Computed values

Calculations on ordered Mg0.5Hg0.5Te (space group Pmn21) with PBEsol (remark: without LO-TO splitting) yield a top zone-centre optical mode of 252 cm⁻¹.